compound; symmetry; functional; E_f [eV/atom]
H₂I₄KTl; I422; vdW-DF2; -0.84